Calculated properties

HISS run on monoclinic HfO2 [P21/c], Y on Hf's site next to a vacancy of O, on the O site with 3 Hf neighbours at a mean 2.08 Å, net spin 0 μB at charge -1 and 1 μB at charge -2 (remark: the pair isn't bound at some charges) finished: ΔQ (-1/-2) = 2.08 amu^½ Å, largest atomic displacement between the -1 and -2 charge states = 0.12 Å